Computed values

PBEsol predicts that Ge4 Ni2 Ti1 Zr1 in P4mm, tetragonal has a density of electronic states g(E) within roughly 0.2 eV on either side of the Fermi level of 0.689 states/eV per atom.
HSE06 predicts that Ca1 Ge1 Rh3 Sn1 in P-6m2, hexagonal (remark: doubtful) has a density of electronic states g(E) within roughly 0.2 eV on either side of the Fermi level of 0.324 states/eV per atom.
r2SCAN gives TiNiGa in I4mm a density of electronic states g(E) within roughly 0.2 eV on either side of the Fermi level of 0.862 states/eV per atom, an average band velocity magnitude at E_F of 2.773 10⁵ m/s, a free-carrier plasma energy averaged over all directions of 3.920 eV, an ω_p (basal plane) of 3.566 eV, a bare c-axis plasma frequency ω_p,c of 4.547 eV and a bulk resistivity × MFP, directional mean of 11.86 10⁻¹⁶ Ω m².
PBEsol predicts that Nb3Co2Mg3 in P-62m has a density of electronic states g(E) within roughly 0.2 eV on either side of the Fermi level of 0.726 states/eV per atom, a G_VRH of 44.82 GPa, an isotropic Young's modulus in the Voigt–Reuss–Hill (VRH) scheme of 120.6 GPa, a c11 of 195.4 GPa, a c12 of 94.42 GPa and a c13 of 94.64 GPa.
Experiment gives unstrained MnAl (τ, P4/mmm) an ordered moment of 1.94 μB (for Mn). SCAN gives τ-MnAl (biaxially strained by -0.8% in the (110) plane) a density of electronic states g(E) within roughly 0.2 eV on either side of the Fermi level of 0.504 states/eV per atom, an average band velocity magnitude at E_F of 5.256 10⁵ m/s, a spin polarization P close to the Fermi level of -47.33 %, a largest single-site spin moment (m_max) of 2.742 Bohr magnetons, a ΔE vs. the undeformed cell of 0.043 meV/atom and an average in-plane stress (σ_xx + σ_yy)/2 (tensile > 0) of -1.669 GPa.
BEEF-vdW gives Pb3 Se4 in C2/m, monoclinic a density of electronic states g(E) within roughly 0.2 eV on either side of the Fermi level of 0.557 states/eV per atom.
HSE06 predicts that Bi1 Hg1 O1 Te1 in Cmme, orthorhombic (1.5 GPa) has a density of electronic states g(E) within roughly 0.2 eV on either side of the Fermi level of 0.527 states/eV per atom.
PBEsol predicts that RhPt2Zn3 in P4/mmm has a density of electronic states g(E) within roughly 0.2 eV on either side of the Fermi level of 0.222 states/eV per atom, a G_VRH of 52.91 GPa, an isotropic Young's modulus in the Voigt–Reuss–Hill (VRH) scheme of 146.1 GPa, a c11 of 224.8 GPa, a c12 of 206.4 GPa and a c13 of 176.4 GPa.
r2SCAN+SOC gives Pt1 Ta1 in Cmcm, orthorhombic (biaxially strained by -3% in the (010) plane) a density of electronic states g(E) within roughly 0.2 eV on either side of the Fermi level of 0.856 states/eV per atom, an average band velocity magnitude at E_F of 3.775 10⁵ m/s and an average in-plane stress (σ_xx + σ_yy)/2 (tensile > 0) of -12.77 GPa.
vdW-DF3-opt2 gives B2 Ir1 Rh1 Sr1 in I-4m2, tetragonal a density of electronic states g(E) within roughly 0.2 eV on either side of the Fermi level of 0.147 states/eV per atom.
r2SCAN gives Sb1 Zn1 in P-1, triclinic a density of electronic states g(E) within roughly 0.2 eV on either side of the Fermi level of 0.077 states/eV per atom.
r2SCAN+rVV10 predicts that Ni1 Si2 V2 in P4/mbm, tetragonal has a density of electronic states g(E) within roughly 0.2 eV on either side of the Fermi level of 0.838 states/eV per atom.